At the the study of a defect in HSE06 (with r²SCAN's lattice and size correction) level, the point defect N_O in Tl2Ta4O11 in No. 167 shows a donor level below the CBM (HSE06) of 2.36 eV, an acceptor transition level of the defect above the valence band maximum (HSE06) of 0.83 eV and a deepest defect energy level above the VBM or below the CBM, whichever is closer (DFT-HSE06) of 0.83 eV.